Calculated properties

Compound & Case & Theory & Mean Mg–O_carboxyl distance [Å] & Average magnesium–water bond length [Å] & Number of solute–H···OH₂ hydrogen bonds to the outer waters & Number of H-bonds accepted by the solute from the outer waters \\
\hline
[Mg(C$_{2}$H$_{3}$O$_{2}$)(H$_{2}$O)$_{5}$]⁺(aq) & octahedral, singlet, ligand bound by 1 carboxyl O; ligand, in any protonation state: acetate & B3LYP-D4/C-PCM with 12 explicit outer waters & 2.091 & 2.102 & 9 & 5 \\